Compound	Symmetry	Method	Computed Eg [eV]	expt.
RbBiMn₂Cl₈ (rubidium bismuth manganese chloride)	P1̄, No. 2	HSE06 hybrid DFT	4.07	-
HfCrSi	Pnma	r2SCAN meta-GGA	0.00	-
platinum diselenide	Pbca, No. 61	r2SCAN+rVV10	0.98	PtSe2 (1T, P-3m1): band gap 0.62 eV (film, bilayer, scanning tunneling spectroscopy)
CrOF	Cmcm, No. 63	HSE06 hybrid DFT	4.09	-
CsLiCeSe3	P21/m	HSE06 hybrid DFT	1.84	-
YAg(SeO4)2	R-3	HSE06 hybrid DFT	4.72	-
CoRuO₄ (cobalt ruthenium oxide)	P2₁/c, No. 14	HSE06 hybrid DFT	1.61	-
Rb₂KUTe₄ (rubidium potassium uranium telluride)	P2/m, No. 10	HSE06 hybrid DFT	0.95	-